Calculated properties

| Crystal | Space group | System | Method | Remark | Result |
|---|---|---|---|---|---|
| orthorhombic Y4Pd3Au | Pmm2 | recoil-free γ-ray resonance absorption by gold-197 | r²SCAN | - | ΔE_Q(Au) -2.10 mm/s; main component V_zz of the EFG tensor at Au -18.0 ×10²¹ V/m²; quadrupole asymmetry parameter for gold 0.78 |
| tetragonal NiRhPt2 | P4/mmm | - | r2SCAN with spin–orbit coupling | - | anisotropy energy E_ani 1.0 meV per magnetic atom |
| tetragonal CaAu2Ge2 | I4/mmm | - | r²SCAN | - | visible light transmission (VLT) through a 10 nm film 41 % |
| Sr5NbN4F2 | Amm2 | - | r²SCAN | - | magnetic moment per atom 0.0 μB per atom |
| a-Si40N40O20 | - | point defect V_N, site-averaged | HSE | this method failed its lab check in oxides; a learned potential made the glass | effective electron–electron correlation energy U (charge state 0) 0.31 eV |
| trigonal SbTe | P-3m1 | hole transport | HSE06 with spin–orbit coupling | - | thermopower S with 1e+21 carriers/cm³ at 600 K 26 μV/K |
| trigonal ZnS | P3m1 | negative charge carriers (e⁻) | HSE06 with spin–orbit coupling | - | peak thermoelectric power factor per relaxation time at 300 K 1.7 ×10¹⁰ W/(m K² s); peak thermoelectric power factor per relaxation time at 600 K 4.8 ×10¹⁰ W/(m K² s); peak thermoelectric power factor per relaxation time at 900 K 8.5 ×10¹⁰ W/(m K² s) |
| tetragonal Mn2ZnGe | P4/mmm | - | r2SCAN with spin–orbit coupling | - | magnetocrystalline anisotropy constant -0.61 MJ/m³; anisotropy energy E_ani -0.11 meV per magnetic atom |
| tetragonal Ag3AsSe4 | I-42m | hole transport | HSE06 with spin–orbit coupling | - | peak thermoelectric power factor per relaxation time at 300 K 15 ×10¹⁰ W/(m K² s); peak thermoelectric power factor per relaxation time at 600 K 45 ×10¹⁰ W/(m K² s); peak thermoelectric power factor per relaxation time at 900 K 67 ×10¹⁰ W/(m K² s) |
| triclinic CaS2O7 | P-1 | negative charge carriers (e⁻) | HSE06 with spin–orbit coupling | - | thermopower S with 1e+21 carriers/cm³ at 600 K -36 μV/K |
| BaTiO3 | Amm2 | interstitial Ba, in the growth that favours it most | r2SCAN with HSE06 band edges | By its imaginary polar vibration the perfect crystal would distort at 0 K, and these numbers are for the undistorted form | defect formation enthalpy with the Fermi energy at midgap 5.72 eV |
| orthorhombic ZrTaIr2 | Pmma | - | r²SCAN | - | main component V_zz of the EFG tensor at Ir 14.3 ×10²¹ V/m²; quadrupole asymmetry parameter for iridium 0.58; magnitude of C_Q(Ir) 283 MHz; maximum iridium nuclear quadrupole resonance (NQR) frequency 149 MHz |